Simulation summary

Rb2KNiF6 [I4/mmm] / r²SCAN+U / 2p orbital population per F atom (occupied states): 5.7 / centre of gravity of the occupied F 2p states with respect to the top of the valence band: -2.53 eV
monoclinic RuSrO3 [No. 12] / r²SCAN / 4d orbital population per Ru atom (occupied states): 6.0 / centre of gravity of the occupied Ru 4d states with respect to the top of the valence band: -3.53 eV / 2p orbital population per O atom (occupied states): 5.0 / centre of gravity of the occupied O 2p states with respect to the top of the valence band: -3.64 eV
AuZn2Ga [P21/m] / r²SCAN / 4p orbital population per Ga atom (occupied states): 2.7 / centre of gravity of the occupied Ga 4p states with respect to the Fermi energy: -3.87 eV
tetragonal AuPt2Sr5 [No. 140] / r²SCAN / 5d orbital population per Pt atom (occupied states): 9.5 / centre of gravity of the occupied Pt 5d states with respect to the Fermi energy: -2.92 eV / 5d orbital population per Au atom (occupied states): 9.9 / centre of gravity of the occupied Au 5d states with respect to the Fermi energy: -4.39 eV
BaMnS3 [Pnma] / r²SCAN / 5p orbital population per Ba atom (occupied states): 6.0 / centre of gravity of the occupied Ba 5p states with respect to the top of the valence band: -12.60 eV / 3d orbital population per Mn atom (occupied states): 5.3 / centre of gravity of the occupied Mn 3d states with respect to the top of the valence band: -3.43 eV / 3p orbital population per S atom (occupied states): 4.9 / centre of gravity of the occupied S 3p states with respect to the top of the valence band: -2.55 eV
tetragonal ordered BaMg0.5Zn1.5Ga2 [No. 115] / r²SCAN / 5p orbital population per Ba atom (occupied states): 6.0 / centre of gravity of the occupied Ba 5p states with respect to the Fermi energy: -13.30 eV / 3d orbital population per Zn atom (occupied states): 10 / centre of gravity of the occupied Zn 3d states with respect to the Fermi energy: -7.21 eV / 4s orbital population per Ga atom (occupied states): 1.6 / centre of gravity of the occupied Ga 4s states with respect to the Fermi energy: -5.84 eV
cubic GaCuRhMn [No. 216] / r²SCAN / 3d orbital population per Mn atom (occupied states): 5.5 / centre of gravity of the occupied Mn 3d states with respect to the Fermi energy: -3.09 eV / 4d orbital population per Rh atom (occupied states): 8.5 / centre of gravity of the occupied Rh 4d states with respect to the Fermi energy: -2.84 eV / 3d orbital population per Cu atom (occupied states): 9.7 / centre of gravity of the occupied Cu 3d states with respect to the Fermi energy: -3.43 eV
trigonal Mo2BiCsO8 [No. 147] / r²SCAN / 4d orbital population per Mo atom (occupied states): 3.4 / centre of gravity of the occupied Mo 4d states with respect to the top of the valence band: -3.69 eV / 2p orbital population per O atom (occupied states): 4.8 / centre of gravity of the occupied O 2p states with respect to the top of the valence band: -2.07 eV
tetragonal In19Mg [No. 123] / r²SCAN / 5s orbital population per In atom (occupied states): 1.3 / centre of gravity of the occupied In 5s states with respect to the Fermi energy: -4.54 eV / 5p orbital population per In atom (occupied states): 1.8 / centre of gravity of the occupied In 5p states with respect to the Fermi energy: -3.61 eV
orthorhombic CdSrBaSb2 [No. 36] / r²SCAN+rVV10 / 5p orbital population per Ba atom (occupied states): 6.0 / centre of gravity of the occupied Ba 5p states with respect to the top of the valence band: -13.74 eV / 4d orbital population per Cd atom (occupied states): 10 / centre of gravity of the occupied Cd 4d states with respect to the top of the valence band: -8.92 eV / 5s orbital population per Sb atom (occupied states): 1.8 / centre of gravity of the occupied Sb 5s states with respect to the top of the valence band: -8.63 eV
BaSr6Ca3 [P-1] / r²SCAN / 5p orbital population per Ba atom (occupied states): 6.0 / centre of gravity of the occupied Ba 5p states with respect to the Fermi energy: -14.52 eV
triclinic C8H26Br6O4S4Te [No. 2] / r²SCAN+rVV10 / 4p orbital population per Br atom (occupied states): 5.4 / centre of gravity of the occupied Br 4p states with respect to the top of the valence band: -1.24 eV